DFT results

Formula; Method; log10 of the reverse rate constant in s⁻¹ at 300 °C, per site at unit coverages
reaction SiH3SiH* → SiH3* + SiH* on Si/Ti-terminated C54-TiSi2(131) (axes a < b < c); harmonic transition-state theory on RPBE//rev-vdW-DF2; 6.1